Task: estimate the PBE result for trigonal lanthanum oxycyanamide (La2O2(CN2)) in P-3m1, trigonal.
Answer: computed band gap E_g 3.68 eV

Task: estimate the r2SCAN result for orthorhombic Ir2Ni3SrSb3 in Cmcm, orthorhombic.
Answer: E_f -0.31 eV atom⁻¹